Computed values

Calculations on Al2BiGa4N8Sc (Pm) with rSCAN yield a computed bandgap of 0.73 eV.

With HISS, we obtain for a (001)-oriented surface of calcium metaplumbate (CaPbO3) (Pnma) (11.3 Å thick layer) a computed bandgap of 2.08 eV.

Calculations on MgAu2ZnAl (P3m1) with MVS yield a computed bandgap of 0.00 eV.

With MS0, we obtain for the (110) surface of BaCd2 (Imma) (11.0 Å film) a computed bandgap of 0.00 eV.

Calculations on a slab cut parallel to the (10-10) plane of As2MnSc6 (thickness ≈ 12 Å, indices referred to the ordered cell) with HSE03 yield a computed bandgap of 0.00 eV.

Measurements on Sb2S3 (antimonite, Pnma) find a band gap of 1.7 eV. Calculations on Sb2S3 (P21/c) with rVV10 yield a computed bandgap of 1.27 eV.

With r2SCAN+rVV10, we obtain for Fe3Ni2 (Pmna) a computed bandgap of 0.00 eV.

Calculations on a (110)-oriented surface of CoPdTiZr (P4mm) (8.3 Å thick layer) with DFT-PBEsol yield a computed bandgap of 0.00 eV.

Calculations on the (010) surface of GaAl2AsSb2 (Cm) (6.4 Å film) with WC (remark: doubtful: the gap is so narrow that the bands may be crossed or inverted) yield a computed bandgap of 0.11 eV.

With DFT (LDA), we obtain for ScTiPd6 (P4/mmm) a computed bandgap of 0.00 eV.

With DFT-r2SCAN, we obtain for a nanosheet of ordered LaSe0.5S0.5Te2 (Amm2) (1L) a computed bandgap of 0.00 eV.

Calculations on the (010) surface of La2Cu2O5 (Pbam) (15.6 Å film) with DFT-HSE06 yield a computed bandgap of 0.00 eV.

Calculations on a (110)-oriented surface of Al3CoCuNi (P4mm) (4.1 Å thick layer) with PBEsol+SOC yield a computed bandgap of 0.00 eV.

In the lab, Mg0.5Zn0.5O (alloy) shows a band gap of 4.5 eV (film). With DFT-HSE06, we obtain for a (100)-oriented surface of ordered Mg0.5Zn0.5O (P4/nmm) (4.5 Å thick layer) a computed bandgap of 1.41 eV.

Calculations on BiGa4P3 (P-43m) with DFT-r2SCAN yield a computed bandgap of 0.30 eV.

With DFT-HSE06, we obtain for FInO3Se (P2_1/m) a computed bandgap of 4.41 eV.